At the a mean-field microkinetic model on optB88-vdW//rev-vdW-DF2 (worse than guessing on published processes) level, thermal ALD of Ir on Ir(111) from Ir(C2H4)2(acac), then H2O (doses: 10 Pa for 2 s then 100 Pa for 10 s, with 5 s purges, acac: acetylacetonate) (remark: this model missed its lab check; the model has no sink for the precursor's carbon, so any that stays limits growth; self-limited growth, with solid C favoured) shows a net per-cycle Ir growth at 200 °C of 2.9 atoms/nm².